Cl solute at the (101̄1)[12̄10] symmetrical tilt grain boundary in hcp Ru (one solute atom per 0.66 nm²) was studied in r2SCAN (remark: only its sign was checked against measurements), where its Rice-Wang change in the work of separation per solute atom (negative if embrittling) (solute left where the cleavage finds it) equals -4.74 eV and its change in the work of separation per area (solute left where the cleavage finds it) equals -1.16 J/m².

Within RPBE, Mn at the Σ5 symmetric tilt grain boundary on the (210) plane with [001] tilt axis in fcc Cu (one solute atom per 0.86 nm²) (remark: only its sign in r2SCAN was checked against measurements) is found to have a Rice-Wang change in the work of separation per solute atom (negative if embrittling) (solute at its most stable site on either fracture surface) of 0.29 eV.

Si at the Ir(111)/TiN(111) coincidence interface with Ti-terminated TiN (one solute atom per 1.02 nm², matched at 16:13 surface cells, rotated by 13.9°, TiN strained by 0.8% and 0.8%) was studied in r2SCAN (remark: this method missed its lab check; an idealized interface, with no sites tried inside the TiN; the conductor would break within itself first), where its Rice-Wang change in the work of separation per solute atom (negative if embrittling) (solute on the Ir fracture surface) equals -0.88 eV and its change in the work of separation per area (solute on the Ir fracture surface) equals -0.14 J/m².

W substituting for Al at the Σ3 (111)[1-10] symmetric tilt grain boundary in CsCl-type NiAl (one solute atom per 0.57 nm²) was studied in RPBE (remark: not checked against measurements), where its Rice-Wang change in the work of separation per solute atom (negative if embrittling) (solute left where the cleavage finds it) equals 1.58 eV.